DFT results

Calculations on a surface Co atom (bonded to H and 9 Co, and to B of the adsorbate; 0.1 Å above the adsorbate-free surface's top heavy atom; one of 2 alike) beside the adsorbed product of the step BH3 → BH2* + H* on clean Co(0001) surface (coverage 1.19 per nm²) with PBEsol ΔSCF on r2SCAN+rVV10 geometries (remark: its lab check passed, but had no case like this; its calibration, in a metal, may not carry over; the product may have lower forms; about the mean of a spin-split line) yield a core-level Co 2p3/2 binding energy (from the Fermi level, calibrated to one measured line) of 778.23 eV.